DFT results

amorphous Ga-Zn-O with Ga:Zn = 1:2, O atom (bonded to 2 Ga and 1 Zn; 3.00 Å from the defect) at an O vacancy with one H 2.6 Å away (charge -1; as H on metal; the missing O was bonded to 4 Zn; the metals nearest to the vacant site are Zn at 1.5 Å, Zn at 1.6 Å, Zn at 1.8 Å, Zn at 2.1 Å and Zn at 3.5 Å) | HSE06 on r2SCAN geometries (remark: such values missed their lab check; a learned potential made the glass; metals trap two of the electrons, and in HSE06 such forms are almost never as stable as charge +1) | quadrupole coupling C_Q of ¹⁷O: 5.24 MHz
β-Ga₂O₃, silver replacing gallium, charge 0, spin 1, on the Ga site with 6 O at a mean 2.00 Å, about Cs symmetry, nucleus: Ga with 6 O at 1.93 to 2.09 Å, 3.13 Å from the atom with the most spin, mean of 2 alike | r2SCAN on HSE06 geometries (remark: the isotropic part lacks core polarization; in a test radical the isotropic part was over 25% off the all-electron value) | isotropic ⁶⁹Ga hyperfine coupling a: -16.7 MHz | axial ⁶⁹Ga hyperfine coupling b (A∥ = a + 2b): 0.14 MHz
HfO₂(001) (monoclinic, fluorinated, bridging F: 7.6 nm⁻²), surface Hf atom (bonded to 4 O and 2 F, and to N of the adsorbate; 1.1 Å below the adsorbate-free surface's top heavy atom) beside intact adsorbed N2, coverage 0.95 × 10¹⁴ cm⁻² | r2SCAN+rVV10 (remark: one of several forms of this termination; the surface is metastable, as it has a lower form) | shortest bond length Hf-O: 1.93 Å | longest bond length Hf-O: 2.19 Å | shortest bond length Hf-F: 2.09 Å | longest bond length Hf-F: 2.15 Å | bond length Hf-N (to the adsorbate): 2.54 Å
adsorbate-free rutile TiO₂(110), band of the symmetric Mo-O stretch of O bonded to Mo and two Ti (mixed with the Mo-O stretch of O bonded to Mo and Ti; one mode per cell) at the reacting site after the step MoO2Cl2 → MoO2Cl* + Cl*, computational cell 1.1 nm² in area | DFT (PBEsol) (remark: the product may have lower forms) | mean length of the stretching bonds: 1.906 Å
O diffusion along the coincidence interface of Ru(0001) with β-Si3N4(0001), near-coincidence 25:3 cell, rotated through 30°, Si₃N₄ layer under 2.6% and 2.6% in-plane strain | DFT (PBEsol) (remark: the same calculation in r2SCAN missed its lab check; an idealized interface) | migration barrier of the interstitial O (along [2-1-10]): 1.62 eV | migration barrier of the interstitial O (along [01-10]): 1.62 eV
4H-SiC in P6₃mc, complex of titanium replacing silicon and the fluorine interstitial, 4H polytype, charge 0, spin 1/2, on the quasi-cubic site of Si, about Cs symmetry, nucleus: C with 4 Si at 1.91 to 1.99 Å and 1 Ti at 2.20 Å, 2.2 Å from the atom with the most spin | hybrid DFT (HSE06) (remark: this charge is never the stable one) | isotropic ¹³C hyperfine coupling a: -7.69 MHz | axial ¹³C hyperfine coupling b (A∥ = a + 2b): 4.46 MHz | net spin on the atom (in its Voronoi cell): 0.056 electrons | net s spin on the atom (in its PAW sphere): -0.001 electrons | net p spin on the atom (in its PAW sphere): 0.014 electrons
ordered Hf₀.₅Zr₀.₅O₂ in Pc, platinum replacing hafnium, polar orthorhombic phase, Hf and Zr in alternate (001) planes, charge +1, spin 1/2, about C1 symmetry, nucleus: Zr with 7 O at 2.01 to 2.38 Å, 2.38 Å from the atom with the most spin | DD-PBE0 on HSE06 geometries (remark: hardly checked against measurements for such a metal; the isotropic part lacks core polarization) | axial ⁹¹Zr hyperfine coupling b (A∥ = a + 2b): 0.25 MHz
normal As–As bond plus one extra O atom near the interface of Al₂O₃ with As-terminated GaAs(001), 1.0 Å below the upper Al₂O₃/As-terminated GaAs(001) interface (interface 1), in the GaAs | HISS (remark: one site in one model; the passivant doesn't stay bonded at the defect; the defect moves or rebonds away from this site; includes a wider rearrangement of the stack; the same calculation in HSE06 missed its lab check) | transition level above valence band of GaAs (0/-2): 0.85 eV